Simulation summary

Within r2SCAN on r2SCAN+rVV10 geometries, a Pt atom (bonded to 8 C) of intact adsorbed Pt(MeCp)Me3 on amorphous Al2O3 with 7.2 F per nm² (coverage 0.90 per nm²) (remark: one small patch, and a learned potential made the glass; the surface is metastable, as it has a lower form) is found to have a Q_Bader of Pt (ground state) of 0.49 e, a Bader atomic charge q(Pt) in the core-hole final state, hole charge counted of 0.46 e and a core-hole-induced increase in the adsorbate's Bader electron count (overestimates CT) of 0.08.
Interstitial platinum (Pt(i)) diffusion in hafnium(IV) carbide (space group No. 225) was studied in r2SCAN, where its net Bader charge of the Pt atom in the transition state equals -0.57 e, its Pt magnetic moment at the saddle point equals 0 Bohr magnetons, its V_rel (saddle point) equals 28.2 Å^3, its d_min(Pt-C) at the TS equals 1.95 angstrom and its d_min(Pt-Hf) at the TS equals 2.24 angstrom.
Within r2SCAN, platinum diffusing by the vacancy mechanism in ruthenium monosilicide (space group No. 221) (on the Ru sublattice, in a pair with one Ru vacancy) is found to have a QTAIM charge of Pt in the ground-state configuration of -1.34 e, a Pt magnetic moment in the lowest-energy configuration of 0 Bohr magnetons, a relaxation volume Ω_rel of the lowest-energy state of -1.7 Å^3, a shortest Pt-Si distance in the lowest-energy state of 2.55 angstrom and a shortest Pt-Ru distance in the lowest-energy state of 2.89 angstrom.
Within r2SCAN, an extra Pt atom in amorphous W39Si23N38 (relaxed from the largest voids, mean over sites) (remark: a learned potential made the glass) is found to have a Bader charge of Pt at the saddle point of the lowest-barrier hop of -0.74 e, a QTAIM atomic volume of Pt at the saddle point of the hop with the smallest migration barrier of 21.4 Å^3, a Pt magnetic moment at the saddle point of the easiest hop of 0 Bohr magnetons and a distance between Pt and the closest neighboring atom at the saddle point of the lowest-barrier jump of 2.15 angstrom.
Within r2SCAN on r2SCAN+rVV10 geometries, a Pt atom (in a molecule with no bond to the surface; bonded to 8 C) of intact adsorbed Pt(MeCp)Me3 on bare NiAl(110) (coverage 1.08 per nm²) (remark: a charge-transfer final state, so the main line may lie higher) is found to have a Bader atomic charge q(Pt) in the core-hole final state, hole charge counted of 0.45 e and a core-hole-induced increase in the adsorbate's Bader electron count (overestimates CT) of 0.61.